[r2SCAN+rVV10] Sn3Te6Y2 (C2/m): computed VBM–CBM gap = 0.84 eV
[r2SCAN+rVV10] HgIn4MgSe8 (P-4): computed VBM–CBM gap = 1.36 eV
[HSE06] CeHfO16Th6 (F-43m): computed VBM–CBM gap = 3.60 eV
[HSE06] MgNiO3 (C2/m): computed VBM–CBM gap = 2.82 eV
[r²SCAN] Ba2NiP2Rh (Cmc21): computed VBM–CBM gap = 0.00 eV
[r²SCAN] Ba2GaLuO3Sn (P4/nmm): computed VBM–CBM gap = 0.00 eV
[HSE06] Cd3TeS2 (P3m1): computed VBM–CBM gap = 0.76 eV
[DD-r2SCANH with spin-orbit coupling] MgSSeZn (P3m1): computed VBM–CBM gap = 3.68 eV